Computed values

Crystal; Method; Remark; Result
2% biaxially compressed free-standing ML 2H-MoS2 containing one P_S defect; r2SCAN+rVV10; not checked against measurements; formation energy when neutral (from black P and α-S) 2.20 eV
Ag on Pd's site in free-standing monolayer PdS2 (pentagonal); rev-vdW-DF2; not checked against measurements; formation energy when neutral (from fcc Ag and fcc Pd) 1.31 eV